Simulation summary

We ran transition-state theory on rev-vdW-DF2//r2SCAN+rVV10 on tetraisopropoxohafnium adsorbed on amorphous Si3N4 with 4.3×10¹⁴ cm⁻² NH2 and 4.3×10¹⁴ cm⁻² NH (2.33 nm² cell) (remark: not checked against measurements; one patch of a glass that a learned potential made; the slab has a lower form) and found that its Arrhenius Ea for molecular desorption at 250 °C is 1.61 eV, its common logarithm of k_des in s⁻¹ for the molecularly adsorbed species leaving intact at 150 °C is 4.2, its common logarithm of k_des in s⁻¹ for the molecularly adsorbed species leaving intact at 250 °C is 7.9, its common logarithm of k_des in s⁻¹ for the molecularly adsorbed species leaving intact at 350 °C is 10.4 and its common logarithm of k_des in s⁻¹ for the molecularly adsorbed species leaving intact at 450 °C is 12.2.
When one NO molecule in organosilica glass (SiCOH) with Si:CH3 = 3:1 (model composition Si30C10O55H30) (at one cell's bottleneck, in a ring of 12 Si and 12 O atoms, centred 1.24 Å from the nearest atom of the undisturbed glass, closest contact O to H 2.21 Å) is calculated with r2SCAN+rVV10 (remark: the glass is a bond-switching model; the search can miss sites where the gas takes an electron or reacts; the top is approximate, as no saddle converged), the hop length is 3.4 Å, the maximum net displacement of a glass atom in the jump over the barrier is 1.6 Å, the ETS − E(shallower site) for that single hop at coarser settings is 0.01 eV and the single-hop migration barrier from the deeper site (coarser settings) is 0.53 eV.
We ran LAK on r2SCAN geometries on an O atom (bonded to 3 In and 1 Zn at 2.03 to 2.36 Å) in amorphous In-Zn-O with In:Zn = 5:1 (defect-free, quenched sample 1) (remark: such values missed their lab check; a learned potential made the glass) and found that its ¹⁷O NMR quadrupolar coupling parameter C_Q is 1.91 MHz.
When the (H_{i} + O_{i}) complex in beta-gallium oxide (charge +1, on the O site with 3 Ga at 1.84 to 1.94 Å) is calculated with r²SCAN (remark: such values missed their lab check, which had only other elements), the Ga 2p EB(defective) − EB(pristine) in the initial-state picture for an atom 2.3 Å from the defect centre is 0.75 eV, the Ga 2p EB(defective) − EB(pristine) in the initial-state picture for an atom 2.4 Å from the defect centre is 0.36 eV, the Ga 2p EB(defective) − EB(pristine) in the initial-state picture for an atom 2.6 Å from the defect centre is 0.63 eV, the initial-state Ga 2p BE shift vs. pristine bulk (one atom at 2.9 Å from the defect center, lower-valued of 2 distinct environments there) is 0.39 eV, the initial-state Ga 2p core-level shift (CLS, binding-energy scale) from pristine bulk for one atom in the shell 2.9 Å from the defect center, higher in value of the shell's 2 site classes is 0.64 eV and the Ga 2p EB(defective) − EB(pristine) in the initial-state picture for an atom 3.4 Å from the defect centre is 0.50 eV.
We ran HSE06 on r2SCAN geometries on an O atom (bonded to 4 In at 2.15 to 2.30 Å) in amorphous In-Ga-Zn-O (In:Ga:Zn = 3:1:1) (defect-free, quenched sample 2) (remark: such values missed their lab check; a learned potential made the glass) and found that its ¹⁷O NMR quadrupolar coupling parameter C_Q is 3.87 MHz.
When a C atom (in a molecule with no bond to the surface; bonded to 3 H and O) of intact adsorbed MeOH on α-cristobalite SiO2(101) surface with 4.9 single silanol groups per nm² (coverage 0.61 per nm²) is calculated with HSE06 ΔSCF on r2SCAN+rVV10 geometries (remark: not checked against measurements), the C 1s binding energy shift relative to C bonded to 3 H and O in gas-phase methanol is 0.20 eV.
When a free-standing (111) film of 5 cation layers cut from monoclinic (P21/c) HfO2 (with 4 × (O added as a peroxide) on each face per 49 Å² cell) is calculated with r2SCAN+rVV10 (remark: not checked against measurements), the average bond length of 3-fold coordinated surface O is 2.05 Å, the average Bader charge of surface O_3c is -1.27 e, the average bond length of 4-fold coordinated surface O is 2.22 Å, the average Bader charge of surface O_4c is -1.35 e, the mean bond length of peroxide O bound to 1 cation (at the surface) is 2.05 Å and the mean Bader charge of peroxide O bound to 1 cation (at the surface) is -0.56 e.
We ran transition-state theory on rev-vdW-DF2//r2SCAN+rVV10 on the reaction [C2H3O2]* + MoCl5 → Cl* + [C2H3O2]MoCl4* at a full inhibitor layer of acetic acid (bound by AcOH → C2H3O2* + ½ H2; 6.7 per nm²), less one molecule per cell, on clean copper (111) surface (1.48 nm² cell, gas at 10 Pa) (remark: not checked against measurements; from a constrained structure, not a true saddle; the adsorbed precursor is ionized, so this holds only at about one per cell; the product can fall back, so it assumes a further step that takes 1 s; the rate leaves out the wait in a deeper state, so may be far too fast; the top may be a constrained point on the way into the layer; with estimated vibrations) and found that its log10 of the net rate per site in s⁻¹ at 250 °C, for this reaction in the absence of competing ones is -0.9, its log10 of the net rate per site in s⁻¹ at 400 °C, for this reaction in the absence of competing ones is -3.7 and its log10 of the net rate per site in s⁻¹ at 550 °C, for this reaction in the absence of competing ones is -5.5.
We ran harmonic transition-state theory on RPBE//rev-vdW-DF2 on the decomposition of adsorbed WCl5 to adsorbed WCl4 and adsorbed Cl on silicon-terminated tetragonal WSi2(112) with 14.5 extra silicon atoms preadsorbed per square nanometer (1.24 nm² cell) (remark: the surface itself rearranges; an adsorbed state may be short-lived; the search may have missed a lower arrangement of the layer) and found that its log10 of the reverse rate coefficient in s⁻¹ per surface site at 300 °C, for unit coverages of the reacting species is 2.4.
We ran GGA-PBEsol on rutile-structured TiO2 with 2 lanthanum substituted for titanium and 1 missing oxygen atom per 12 formula units (lowest arrangement found, stress-free, space group P1, the ideal rutile cell's axes a ≤ b) (remark: not checked against measurements; the rutile cell is probably only metastable; the rutile cell is partly reconstructed; the rutile cell can't hold a distortion that may lower it; an anion lies between two sites, so this means little; the cell is polar, so this may be a frozen ferroelectric's response; undoped rutile TiO2 comes out much too soft; includes local shifts around the defects) and found that its ionic polarization P_ion (nominal charges) is 33.8 μC/cm².
We ran LDA on Sc-doped layered hexagonal GaN (41.7% of cation sites, layers held flat) (clamped to the wurtzite phase's (0001) plane at +3% biaxial strain, one quasi-random Ga28Sc20N48 cell) (remark: not checked against measurements) and found that its film energy relative to the wurtzite-type film is 100.3 meV per formula unit.
When one V atom on free-standing monolayer 1T-PtSe2 with two Se vacancies, one in each face and as close as they can be is calculated with HSE06+rVV10 on r2SCAN+rVV10 geometries (remark: the same calculation in r2SCAN+rVV10 missed its lab check; a lower state that displaces an atom of the sheet isn't counted), the −ΔE_ads at the most stable site, relative to the free atom is 4.80 eV and the energy of the most strongly bound site measured from the adatom state on the pristine sheet is -2.10 eV.
We ran r2SCAN + T-matrix and Boltzmann transport on the Zr_{Al} defect in zinc-blende aluminum phosphide (charge +1, no free-carrier scattering, 1e20 defects/cm³, 300 K, relaxation-time approximation) (remark: this method missed its lab check on dopants that give free carriers; the defect's scattering is probably a little low) and found that its frequency below which phonons carry 50% of the heat is 3.6 THz and its phonon MFP Λ at κ_cum/κL = 50% is 80 nm.
When the Si_{i} defect in Ge (germanium) (neutral, 1e20 defects/cm³) is calculated with PBEsol (partly with r2SCAN force constants) + T-matrix and Boltzmann transport (remark: the same calculation in r2SCAN missed its lab check; from a small supercell, whose images affect the defect strongly; the host's gap nearly or wholly closes in this functional), the phonon thermal conductivity kph at 300 K for a Casimir length of 20 nm is 5.12 W/(m K), the phonon thermal conductivity kph at 300 K for a Casimir length of 100 nm is 8.76 W/(m K) and the phonon thermal conductivity kph at 300 K for a Casimir length of 1000 nm is 14.4 W/(m K).
When the gas-phase ion-pair formation e⁻ + CH2FCH2 → CH2FCH⁺ (rearranged) + H⁻ + e⁻ (parent molecule: 2-fluoroethyl radical) is calculated with B2GP-PLYP-D3(BJ)//ωB97X-D3(BJ) (remark: not checked against measurements), the thermodynamic energy threshold E_thr at 0 K is 11.00 eV.
When Mg-doped monoclinic HfO2 (P21/c) with Mg on 3.12% of cation sites and charge-compensating vacancies on 1.56% of O sites (clamped to the polar phase's (111) plane at +2% biaxial strain, in its own lowest orientation, one quasi-random Hf31MgO63 cell) is calculated with r²SCAN (remark: not checked against measurements), the shortest lattice parameter of the pseudocubic cell is 4.953 Å, the pseudocubic lattice parameter bpc, with apc ≤ bpc ≤ cpc is 5.114 Å and the longest edge of the pseudocubic cell is 5.307 Å.
We ran r2SCAN ΔSCF on HSE06 geometries on an O atom (bonded to 1 Hf at 1.93 Å and 1 In at 2.02 Å with an angle of 128°; at the interface) in a stack of HfO2/InAs(001) stack (In-terminated substrate) (remark: atoms' shifts narrowly missed their lab check; one small model of the interface) and found that its oxygen 1s binding energy minus its average over the interior of the amorphous HfO2 layer is -1.44 eV.
We ran HSE06 on r2SCAN geometries on a Ga atom (bonded to 4 O at 1.80 to 1.91 Å) in amorphous InGaZnO4 of low density (5.24 g/cm³) (defect-free, quenched sample 6) (remark: such values missed their lab check; a learned potential made the glass) and found that its nuclear quadrupole coupling constant C_Q of ⁷¹Ga is -20.3 MHz.
We ran transition-state theory on rev-vdW-DF2//r2SCAN+rVV10 on the reaction O-H* + MoOCl4 → O-MoOCl3* + HCl on Cu2O(100) with 5.6 bridging OH per nm² (a model of copper's native oxide) (1.43 nm² cell, gas at 10 Pa) (remark: this method missed its lab check on sticking probabilities; a spin crossing wasn't calculated; an electron probably moves on adsorption; with estimated vibrations) and found that its activation energy for reaction out of the adsorbed state from the Arrhenius equation at 250 °C is 0.57 eV and its log10 of the rate constant from the adsorbed state in s⁻¹ at 250 °C is 7.0.
We ran LC-ωPBE-D3(BJ)/SMD//B3LYP-D4 on the aqueous oxidation of the Ge-Ge bond of GeF3-GeH3 (a cluster model of germanium) by peracetic acid (3 further explicit waters, etchant at 1 mol/L, multistep oxidation) (remark: this method missed its lab check; B3LYP-D4 and ωB97M-V disagree, so the saddle may be misplaced; ωB97M-V's barriers for Ge and SiGe are far above those from measured etch rates) and found that its activation free energy at 25 °C (largest rise from the reactants or any earlier minimum) is 113.9 kJ mol⁻¹ and its log₁₀(k_TST/s⁻¹) per bond (25 °C, [etchant] = 1 M) is -7.2.
We ran r2SCAN+rVV10 on the reaction Hf(NMe2)4 → Hf(NMe2)3* + NMe2* (Hf(NMe2)4 = tetrakis(dimethylamido)hafnium) on W native oxide, modeled as a-WO3 with 4.1 OH/nm² (1.46 nm² cell) (remark: not checked against measurements; one patch of a glass that a learned potential made) and found that its reaction energy before product desorption, relative to the separated reactants is -2.10 eV.
When the (Ga_{Al} + N_{O}) complex in α-alumina (R-3c) (charge -1) is calculated with r²SCAN, the atoms-in-molecules (AIM) charge of one oxygen atom 2.9 Å from the defect's center is -1.69 e, the atoms-in-molecules (AIM) charge of one oxygen atom 3.0 Å from the defect's center is -1.62 e, the atoms-in-molecules (AIM) charge of one oxygen atom 3.1 Å from the defect's center is -1.69 e, the atoms-in-molecules (AIM) charge of one aluminum atom 3.2 Å from the defect's center is 2.52 e, the atoms-in-molecules (AIM) charge of one oxygen atom 3.3 Å from the defect's center is -1.68 e and the atoms-in-molecules (AIM) charge of one oxygen atom 3.4 Å from the defect's center is -1.69 e.
We ran ωB97M-V//ωB97X-D3(BJ) on the gas-phase dissociative ionization e⁻ + toluene → C7H7⁺ (SMILES Cc1[c]cccc1) + H + 2 e⁻ and found that its thermodynamic energy threshold E_thr at 0 K is 12.65 eV.
We ran ωB97M-V/SMD//B3LYP-D4 with no outer waters on aqueous [CoCl(OH)(H2O)3] (trigonal bipyramidal, quartet) and found that its cobalt–chlorine Wiberg bond order (WBO) is 0.31, its cobalt–hydroxo Wiberg bond order (WBO) is 0.38, its lowest Co–OH2 Wiberg bond index is 0.11 and its largest Wiberg index between cobalt and any aqua ligand is 0.17.
We ran PBEsol ΔSCF on r2SCAN+rVV10 geometries on a C atom (in C2H6N; bonded to 3 H and N; one of 2 alike) of reacted HfCp(NMe2)3 (split into C9H17HfN2 (on Mo and O) and C2H6N (on Mo)) on 0.5 ML O(3-fold hollow)/Mo(110)-(2×1) (coverage 0.89 per nm²) (remark: not checked against measurements; other products may be lower) and found that its C 1s CLS (ref.: C bonded to 3 H and N in HfCp(NMe2)3 gas, WF of adsorbate-free surface added) is -0.27 eV.
When aqueous [Sn(C2H8NO)(OH)(H2O)3]²⁺ (roughly square pyramidal, singlet, ligand bound by 1 alcohol OH, protonated at amine N and coordinated alcohol O; ligand, in any protonation state: ethanolamine) is calculated with B3LYP-D4/C-PCM with no outer waters, the bond distance d(O–H) for the H with the most positive atomic charge is 0.972 Å, the vibrational zero-point energy is 519.2 kJ mol⁻¹ and the CN_Sn is 5.
We ran HSE06 on r2SCAN geometries on a Zn atom (bonded to 4 O; 2.57 Å from the defect) at interstitial H (charge -1; as a hydroxyl; nearest metals In at 2.3 Å, Zn at 2.4 Å, Zn at 2.5 Å, Zn at 2.5 Å and Zn at 2.6 Å) in amorphous In-Zn-O with In:Zn = 1:5 (remark: such values missed their lab check; a learned potential made the glass; metals trap two of the electrons, and in HSE06 such forms are almost never as stable as charge +1) and found that its ⁶⁷Zn C_Q is -21.5 MHz.
We ran PBE0-D3(BJ)/SMD//B3LYP-D4 on the hydrolytic cleavage of the Si–H bond in SiH2F-H in liquid water (3 further explicit waters, in pure water, associative path) (remark: this method missed its lab check; no saddle was found, so a constrained structure stands in for it; in ωB97M-V/SMD it lies below a neighboring minimum, so is no barrier from that side) and found that its G(TS1) − G(separated reactants) for Si–O formation at 25 °C is 17.9 kJ mol⁻¹.
We ran LDA on perovskite-structured SrHfO3 ((110) film at -2% biaxial strain, space group Pnma, pseudocubic axes a ≤ b) (remark: the same calculation in PBEsol on the r2SCAN+rVV10 structure missed its lab check) and found that its optical dielectric constant along the a axis is 4.49, its ε^∞_bb is 4.49 and its cc component of the high-frequency dielectric tensor ε∞ is 4.44.
We ran optB88-vdW//rev-vdW-DF2 on the fragmentation of surface-bound Mo(NH3)Cl4 into surface-bound MoCl4 and NH3 on the (001) face of beta-Mo2N terminated by molybdenum and nitrogen (remark: this method puts whole depositions too far uphill; the program warned about an electronic state) and found that its reaction energy relative to isolated adsorbed species, without coadsorbate interactions is -0.28 eV.
When D022 HfGa3 (I4/mmm) (r2SCAN structure) is calculated with PBEsol + Boltzmann transport with a constant mean free path (remark: the same calculation in r2SCAN missed its lab check; the mean Hall coefficient's sign depends on the scattering that is assumed), the initial slope dρ_H/dB of the ordinary Hall resistivity for B ∥ a at 295 K (negative if electron-like) is 2.23 ×10⁻¹⁰ m³/C, the 295 K low-field ordinary Hall coefficient (B along c, electrons negative, holes positive) is 2.16 ×10⁻¹⁰ m³/C and the orientation-averaged normal Hall coefficient at 295 K (low field, negative for n-type conduction) is 2.20 ×10⁻¹⁰ m³/C.
We ran PBEsol (partly with r2SCAN force constants) + T-matrix and Boltzmann transport on the Zn_{Al} defect in AlN (aluminum nitride) (charge -1, no free-carrier scattering, 1e20 defects/cm³) (remark: the same calculation in r2SCAN missed its lab check on dopants that give free carriers) and found that its average phonon-defect relaxation rate 1/τ at 2 THz, mass mismatch only is 0.32 ns⁻¹, its average phonon-defect relaxation rate 1/τ at 3 THz, mass mismatch only is 2.1 ns⁻¹, its average phonon-defect relaxation rate 1/τ at 4 THz, mass mismatch only is 10 ns⁻¹, its average phonon-defect relaxation rate 1/τ at 6 THz, mass mismatch only is 120 ns⁻¹, its average phonon-defect relaxation rate 1/τ at 8 THz, mass mismatch only is 56 ns⁻¹ and its average phonon-defect relaxation rate 1/τ at 12 THz, mass mismatch only is 45 ns⁻¹.